DFT results

Within DFT (r2SCAN), CuSnBiTe3 (P21/m, no. 11) is found to have a volume of 32 Å³ per atom.
The neutral V(In) defect in B2 YIn (Pm-3m, no. 221) (32-atom supercell) was studied in r²SCAN+SOC, where its density of states within about 0.4 eV of the Fermi level equals 0.560 states/eV per atom.